Calculated properties

| formula | space group | system | functional | highest spin moment of any atom [μB] |
|---|---|---|---|---|
| UO2Cl | - | sheet | HSE06 | 1.051 |
| RhSeSO8 | Cm | - | HSE06+D3(BJ) | 0.727 |
| KFeMo2O8 | P-3 | - | PBEsol | 3.883 |
| Sr2MnO3Cl | P4/nmm | (100) surface, 7.7 Å film | HISS | 3.499 |